First-principles data

1. TaV4S8 in C2/m: AM05 (remark: doubtful: it includes the strain energy of another functional's geometry) formation energy referenced to the C2/m phases of V$_5$S$_8$ and Ta$_5$S$_8$ 40.67 meV atom⁻¹